Computed values

- diamond-cubic germanium [Fd-3m], substitutional Y impurity, at the measured lattice, charge +1, atom: Ge with 4 Ge at 2.44 to 2.63 Å and 1 Y at 2.89 Å, 2.9 Å from the defect: HSE06 ΔSCF on r2SCAN geometries (remark: such values missed their lab check; one k-point can split like atoms by about 0.3 eV) Ge 2p XPS chemical shift relative to the defect-free host 0.27 eV